formula, theory, remark, defect segregation energy with respect to bulk NiAl (negative = bound) [eV]
diffusion of the pair of substitutional Si and a vacancy on Ni sites along the Σ5 (210)[001] symmetric tilt grain boundary in CsCl-type NiAl, DFT-PBEsol, "not checked against measurements; the defect's lowest form includes an antisite, and might come apart", -1.42